{"formula": "interstitial H in amorphous InGaZnO4 (cooled at 270 K/ps)", "case": "mean over sites", "xc": "DD-PBE0", "remark": "a learned potential made the glass; leaves out levels buried in the valence band, so may be too shallow", "occupied Kohn-Sham level of H relative to the CBM, charge state -1 [eV]": -2.96}
{"formula": "interstitial H in amorphous In-Ga-Zn oxide (In:Ga:Zn = 2:1:2)", "case": "mean over sites", "xc": "HSE06", "remark": "a learned potential made the glass; probably too shallow; leaves out levels buried in the valence band, so may be too shallow", "occupied Kohn-Sham level of H relative to the CBM, charge state -1 [eV]": -1.81}
{"formula": "H interstitial in an amorphous Ga-Zn mixed oxide (Ga:Zn = 1:5 by moles of metal)", "case": "site-averaged value", "xc": "HSE06 (relaxed in HSE06)", "remark": "a learned potential made the glass; probably too shallow; leaves out levels buried in the valence band, so may be too shallow", "occupied Kohn-Sham level of H relative to the CBM, charge state -1 [eV]": -2.07}